Calculated properties

According to PBEsol (partly with r2SCAN force constants) + T-matrix and Boltzmann transport, Ni_Al in 2H-aluminum nitride (charge -1, 2 unpaired electrons, no free-carrier scattering, 1e20 defects/cm³, 300 K, relaxation-time approximation) (remark: the same calculation in r2SCAN missed its lab check on dopants that give free carriers; the defect's scattering is probably a little low; leaves out scattering by the defect's spin or reorientation; from a small supercell, whose images affect the defect strongly; sensitive to a small gap between the defect's levels) has a frequency at which the cumulative κ_L reaches 50% of its total of 5.0 THz and a phonon mean free path (MFP) at which cumulative κ reaches 50% of the total of 91 nm.

At the HSE level, Li on Zn's site next to S on O's site in wurtzite ZnO in P63mc (charge 0, spin 1/2, about Cs symmetry, nucleus: O with 4 Zn at 1.95 to 1.99 Å, 3.34 Å from the atom with the most spin, mean of 2 alike) (remark: this charge is never the stable one) shows a N_p↑ − N_p↓ in the atom's PAW sphere of 0.034 electrons.

According to RPBE, a single Re adatom on Al(111) (unreacted with the surface) (remark: the same calculation in r2SCAN+rVV10 missed its lab check) has a −E_ads, relative to the free atom (positive for stable adsorption) of 3.85 eV.

At the r²SCAN level, an In atom (bonded to 6 O; 3.22 Å from the defect) at interstitial H (charge +1; as a hydroxyl; nearest metals Ga at 2.4 Å, Ga at 2.5 Å, Ga at 2.5 Å, Ga at 2.6 Å and In at 3.2 Å) in a-In-Ga-O (cation ratio In:Ga = 1:1) (remark: such values missed their lab check, which had only other elements; a learned potential made the glass) shows a ¹¹⁵In quadrupolar coupling constant C_Q of -50 MHz and an asymmetry parameter η of the electric field gradient tensor of 0.65.

At the r²SCAN level, Hf on Ga's site next to interstitial O in beta-Ga2O3 in C2/m (charge -1, on the Ga site with 6 O at 1.94 to 2.07 Å, atom: Hf with 7 O at 2.04 to 2.31 Å, part of the defect) shows a QTAIM atomic charge of Hf in the ground state of 2.59 e.

At the r2SCAN on r2SCAN+rVV10 geometries level, a C atom (in C12H29N3Ta; bonded to N and 3 C) of the adsorbed product of the step O-H* + Ta(NtBu)(NEt2)3 → O-Ta(NtBu)(NEt2)2* + HNEt2 on OH-terminated m-HfO2(-111) (terminal OH: 2.3 nm⁻², bridging OH: 2.3 nm⁻²) (coverage 0.76 per nm²) (remark: the product may have lower forms) shows an atoms-in-molecules (AIM) charge on C in the ground state of 0.42 e, a Bader charge of C with the core hole (hole charge included) of -0.66 e and an adsorbate Bader electron gain in the core-hole state (overstates charge transfer) of 0.19.

At the r2SCAN+rVV10 level, the reaction W-O + HF → W-F + H-O of one molecule with one W-O bond in amorphous WO3 (at one 1.69 Å bond picked as typical, with the attacked W bonded to 6 O, and the leaving O to 1 W, before the molecule comes) (remark: a learned potential made the glass; its cells are open ones, with large voids) shows a Bader effective charge of the W being attacked of 2.97 e and an AIM charge on the departing oxygen atom of -0.80 e.

According to HSE06-D3(BJ)//r2SCAN+rVV10, the reaction N-H* + Ge(OMe)4 → N-Ge(OMe)3* + MeOH (first ligand exchange) on β-Si3N4(0001) with 6.0 NH2 and 6.0 NH per nm² (1.50 nm² cell) (remark: not checked against measurements) has an energy of adsorption of the unreacted species (exothermic taken as negative) of -0.78 eV, an E_rxn (non-interacting reactants to non-interacting products) of -0.53 eV, a ΔE from infinitely separated reactants to infinitely separated products for the best of the sites tested of -0.61 eV, a ΔE_rxn from separated reactants to products still adsorbed on the surface of -0.78 eV and a gaseous product desorption energy of 0.25 eV.

At the r²SCAN level, amorphous SiOₓ (x = 1.5) containing one interstitial Y atom (charge +1, mean over cells) (remark: not checked against measurements; the glass is a bond-switching model; charge or spin leaves the guest in some cells; a lower path may be missing; the glass settles at the lowest site, which raises the barrier) shows a barrier for 10 Å migration out of its deepest site of 2.34 eV.

According to r²SCAN, Cl_i in tungsten carbide (WC) in P-6m2, no. 187 (another low site, Cl takes a site of C and pushes that atom out, Cl next to 6 W and 9 C, host C displaced off the lattice sites, 0.05 Å from the nearest ideal C site) (remark: rough, from a coarse k-mesh) has a relaxation volume of 16.9 Å^3.

At the DD-PBE0 on HSE06 geometries level, the H_i–N_O pair in cubic yttria in Ia-3, no. 206 (charge +1, spin 1/2, about C1 symmetry, nucleus: Y with 5 O at 2.19 to 2.29 Å, 1 H at 2.43 Å and 1 N at 2.44 Å, 2.44 Å from the atom with the most spin) (remark: this charge is never the stable one) shows a spin-up minus spin-down electron count in the atom's Voronoi cell of 0.028 electrons.

According to r2SCAN-D4//ωB97X-D3(BJ), the gas-phase dissociative ionization e⁻ + Al(NMe2)2 → Al(NMe2) + NMe2⁺ (rearranged) + 2 e⁻ (remark: not checked against measurements) has a thermodynamic threshold energy at 0 K of 8.05 eV.

According to rev-vdW-DF2, the reaction Hf(N(CH3)2)3(NH)* → Hf(N(CH3)2)3N* + H* on Hf/N-terminated HfN(100) (remark: this method missed its lab check) has a forward activation barrier from the adsorbed reactant of 1.60 eV.

At the r²SCAN level, an In atom (with a share of the trapped electrons; neighbours O at 2.11, 2.21, 2.27 and 2.59 Å; H at 2.08 Å; nearest metal In at 2.84 Å; 1.55 Å from the defect) at an O vacancy holding one H (charge -1; as H on metal; the missing O was bonded to 2 In and 1 Zn; nearest metals In at 1.5 Å, In at 1.8 Å, Zn at 2.1 Å, Ga at 3.3 Å and Zn at 3.5 Å) in InGaZnO4 (amorphous, low density, 5.24 g/cm³) (remark: not checked against measurements; a learned potential made the glass; it may ionize in a larger cell; metals trap two of the electrons, and in HSE06 such forms are almost never as stable as charge +1; without the cell's charged background, about 0.2 eV higher per unit of positive charge; with the core hole its sign may differ) shows an initial-state In 1s core-level shift (CLS) from the mean In binding energy in the defect-free film of 0.34 eV and an In 1s BE shift (initial state only, same atom, defective minus pristine) of 0.58 eV.

At the r²SCAN level, As-substituted SnO2 (P42/mnm, 2.08% of the Sn sublattice, dopant concentration 5.7×10²⁰ cm⁻³) (periodic array of neutral dopants, at the undoped r2SCAN lattice) (remark: not checked against measurements) shows a SOC correction to E_F − E_C in a rigid-band model of the pristine host at equal electron density of -0.001 eV.

According to r²SCAN, the Zn_Ga–F_N pair in wurtzite gallium nitride in P63mc, no. 186 (charge +1) (remark: such values missed their lab check, which had only other elements) has an initial-state Ga 2p BE shift vs. the perfect crystal (avg. of 3 atoms, 2.7 Å from defect center) of 1.16 eV, an initial-state Ga 2p BE shift vs. the perfect crystal (avg. of 2 atoms, 3.8 Å from defect center) of 0.15 eV and an initial-state Ga 2p BE shift vs. the perfect crystal (avg. of 2 atoms, 4.0 Å from defect center) of 0.17 eV.

According to GGA-PBEsol, the band of the Hf-O stretch of O bonded to C and Hf (mixed with the O-C stretch of CH3 bonded to O; 2 modes per cell) at the reacting site before the step O-Hf(OMe)3* → O-HfH(OMe)2* + H2C=O (earlier: Hf(OMe)4 monomer binds at O-H and loses OMe as MeOH) on α-cristobalite SiO2(101) with 4.9 single silanols per nm² (1.6 nm² cell) has a bond length averaged over the stretching bonds of 1.958 Å.

According to r²SCAN, an extra S atom in amorphous Ti42Si8N50 (mean over cells) (remark: not checked against measurements; the glass itself settled at a site, which makes this unsure; a most stable site has a host atom moved to another place, and a lower one may have been missed; a cell of the glass isn't fully settled; the settled glass's own saddles weren't calculated, which makes the barrier unsure; a site's energy may be too low, if the glass itself settled; a learned potential made the glass) has a ΔE_ZPE for the activation energy of diffusion of -0.01 eV.

At the RPBE on rescaled PBEsol geometries level, the Mo solute atom at the (111) surface of rhodium metal (Rh) in Fm-3m, no. 225 (unreconstructed, with the B step (close-packed, with a triangular microfacet), on the vicinal (332) surface with terraces 12.3 Å wide, one Mo per 8.0 Å of step, with Mo in place of a top-layer Rh atom in the terrace's middle) shows a μ(Mo) of 0.0 Bohr magnetons.

At the GGA-PBEsol level, Cr at the (21-31) twin boundary in hcp Ru (one solute atom per 0.93 nm²) (remark: the same calculation in r2SCAN missed its lab check) shows a solute segregation energy to the lowest-energy site from a substitutional site in bulk Ru (negative if bound) of -0.41 eV.

According to r2SCAN-D4//rev-vdW-DF2, the sublimation 1/2 Ti2(C5Me5)2F6(s) → TiC10F3H15(g) (molecular crystal, space group P21/c, 6 formula units per primitive cell) (remark: the same calculation in rev-vdW-DF2 missed its lab check on differences between like compounds) has a static sublimation energy without vibrational contributions of 101.5 kJ mol⁻¹ and a heat of sublimation at 298 K (approximated as static energy − 2RT) of 96.6 kJ mol⁻¹.

According to r2SCAN with half a core hole, an O atom (of a hydroxyl; neighbours In at 2.17 Å (which has 6 O), In at 2.19 Å (6 O), In at 2.24 Å (6 O); H at 1.013 Å; 1.01 Å from the defect) at interstitial H (charge +1; as a hydroxyl; nearest metals In at 2.4 Å, In at 2.6 Å, In at 2.7 Å, In at 2.7 Å and Ga at 2.9 Å) in a-In-Ga-O (cation ratio In:Ga = 2:1) (remark: such values missed their lab check; a learned potential made the glass) has an E_onset(with defect) − E_onset(without defect) for the same atom's O K-edge absorption of 2.04 eV and a shift of the intensity-weighted mean energy of the O K-edge absorption vs. the same atom with the defect absent of 1.49 eV.

At the r2SCAN with half a core hole level, an O atom (neighbours In at 2.10 Å (which has 5 O), In at 2.16 Å (6 O), In at 2.19 Å (6 O)) in In2O3 in the amorphous phase (defect-free, quenched sample 2, rearranged to a lower form, 1 eV broadening, energy scale calibrated to ZnO's measured peak) (remark: not checked against measurements; a learned potential made the glass) shows a σ_peak (O K-edge absorption, 1st of 2 peaks) of 0.79 Mb and an oxygen K-edge photoabsorption cross section at peak 2 of 2 of 1.03 Mb.

At the r2SCAN+rVV10 level, a neutral Se atom on Ge's site in H-covered Ge(001)-2×1 (1.28 nm² cell) (remark: this method missed its lab check; includes a rearrangement of the surface) shows an energy change on moving the atom from the ninth layer to the top layer of -0.93 eV and an E(layer 3, under a dimer row) − E(layer 9) of -0.65 eV.

At the r2SCAN+rVV10 with HSE06 band edges level, Si_i in ordered GeSe0.75S0.25 in P-1, no. 2 (an ordered alloy) (remark: a charge may not be stable; a lower state may be missing) shows a (4+/2+) transition level above the valence band of 0.07 eV and a (4+/2+) transition level below the conduction band of 1.39 eV.

At the level of a mean-field microkinetic model on rev-vdW-DF2 (worse than guessing on published processes), thermal ALD of CuAl on Al/Cu-terminated η2-CuAl(001) (axes b < c < a) from [Cu(Me-amd)]2, then Al(N(CH3)2)3, then H2 (doses: 10 Pa for 2 s then 100 Pa for 10 s then 100 Pa for 10 s, with 5 s purges, Me-amd: N,N'-dimethylacetamidinate) (remark: this model missed its lab check; growth from the precursor alone may be false; the precursor already loosens a ligand as it lands; the model has no sink for the precursor's carbon, so any that stays limits growth; by-products leave only because the model's crowding weakens their binding; unlimited, CVD-like growth from an endless supply of gas, off the film's composition, with solid C favoured; the amount may depend on the film's assumed reach; the co-reactant alone keeps depositing its own metal) shows a net number of Al atoms deposited per unit area per cycle at 400 °C of 5.6e+06 atoms/nm² and a net number of Cu atoms deposited per unit area per cycle at 400 °C of 650 atoms/nm².

According to r²SCAN, Y/F co-substituted polar orthorhombic Hf0.5Zr0.5O2, Y at 3.12% of the cation sublattice and F at 1.56% of the anion sublattice (stress-free, one quasi-random Zr16Hf15YO63F cell) has a direction-averaged clamped-strain static permittivity of 23.5, a static k value along the long a-axis at fixed strain of 20.4, a low-frequency dielectric constant along [010], clamped cell of 25.4 and a polar-axis (c) static dielectric constant, strain-clamped of 24.7.

According to r2SCAN + harmonic transition-state theory on rescaled RPBE geometries and vibrations, diffusion of interstitial bromine in cobalt (Co) in Fm-3m, no. 225 (ferromagnetic, on the way Br takes a site of Co and pushes that atom out, under 1 bar of Br2, as if the solution stayed dilute and no compound formed) (remark: not checked against measurements; the small cell strains the interstitial, raising its energy; the small cell strains the saddle, raising its energy; one saddle of the network is mostly a move of host atoms, with an assumed prefactor; this functional tends to overestimate metals' moments) has a log10 P (permeability in atoms/m/s, T = 100 °C) of -87.0, a log10 P (permeability in atoms/m/s, T = 400 °C) of -40.4 and a log10 P (permeability in atoms/m/s, T = 800 °C) of -18.7.

According to PBEsol on HSE06 geometries, the Sr_Zr–Nb_Zr pair in m-zirconium dioxide (charge 0, spin 1/2, about C1 symmetry, nucleus: Zr with 7 O at 2.04 to 2.32 Å, 3.91 Å from the atom with the most spin) (remark: this charge is never the stable one) has a spin-up minus spin-down electron count in the atom's Voronoi cell of 0.007 electrons.

At the r²SCAN level, Mn diffusion along the coincidence interface of Cu(111) with Al-terminated wurtzite AlN(0001) (matched at 13:9 surface cells, rotated by 13.9°, AlN strained by -2.2% and -2.2%) (remark: this method missed its lab check; an idealized interface) shows a ΔE for moving the solute from its most stable bulk Cu site to the segregation site (negative = downhill) of -0.08 eV.

At the harmonic transition-state theory on r2SCAN+rVV10//rev-vdW-DF2 level, the reaction AlI3* → AlI2* + I* on Al-terminated θ-CuAl2(001) precovered with 3.8 (Cp) per nm² (1.83 nm² cell) (remark: the same calculation in rev-vdW-DF2 missed its lab check on clean surfaces' barriers; the surface itself rearranges; the search may have missed a lower arrangement of the layer; no saddle, and the path may rise further; may be too fast, as any rise to the separated fragments isn't counted) shows a log10 of the forward rate coefficient in s⁻¹ at 200 °C of -8.7, a log10 of the forward rate coefficient in s⁻¹ at 300 °C of -5.1 and a log10 of the forward rate coefficient in s⁻¹ at 400 °C of -2.5.

According to RPBE//rev-vdW-DF2, MoO2Br2(ads) → MoO2Br(ads) + Br(ads) on Mo(110) at an Al precoverage of 14.3 nm⁻² (1.12 nm² cell) has an E_TS relative to the gas-phase reactant of -1.92 eV and an E_TS(covered) − E_TS(clean), both relative to the gas phase of 1.15 eV.